Simulation summary

[r2SCAN + spin-orbit coupling] NdSF (P4/nmm, #129): undoped a-axis Seebeck coefficient at 900 K = -435 μV/K, thermopower S (undoped, c direction, 900 K) = -567 μV/K